Calculated properties

Y3AuO6 (C2/m), neutral O monovacancy; r²SCAN; total magnetic moment change ΔM upon vacancy formation 0.00 Bohr magnetons
Na3LiW4Mo2Se8 (P-1), neutral Se monovacancy; r2SCANh; total magnetic moment change ΔM upon vacancy formation 0.00 Bohr magnetons
Ca2BeN2 (I4/mmm), neutral N vacancy; r²SCAN (remark: unsure); total magnetic moment change ΔM upon vacancy formation 0.00 Bohr magnetons
BeAl2SiN4 (Pmn2_1), neutral N monovacancy; r²SCAN; total magnetic moment change ΔM upon vacancy formation 1 Bohr magnetons
Al2VO4 (P4_122), neutral vanadium monovacancy; r2SCAN+U; total magnetic moment change ΔM upon vacancy formation 1 Bohr magnetons
Hf3NiPt2 (C2/c), neutral Ni monovacancy; r²SCAN; total magnetic moment change ΔM upon vacancy formation 0.00 Bohr magnetons
Ho3N2 (P-3m1), neutral N vacancy; r2SCAN+D4 (remark: 4f moments left out); total magnetic moment change ΔM upon vacancy formation 0.00 Bohr magnetons
W3SeF16 (P-1), neutral W monovacancy; r2SCAN+rVV10; total magnetic moment change ΔM upon vacancy formation 0.00 Bohr magnetons
Pt17Ge9 (Amm2), neutral Pt monovacancy; r²SCAN; total magnetic moment change ΔM upon vacancy formation 0.00 Bohr magnetons
Zn2TaN3 (Cmc2_1), neutral Ta monovacancy; r²SCAN; total magnetic moment change ΔM upon vacancy formation 1 Bohr magnetons
TlBiS2 (R-3m), neutral Bi monovacancy; r²SCAN; total magnetic moment change ΔM upon vacancy formation 0.00 Bohr magnetons
Al7Zr18N12 (Pmma), neutral Al monovacancy; PBEsol; total magnetic moment change ΔM upon vacancy formation 0.00 Bohr magnetons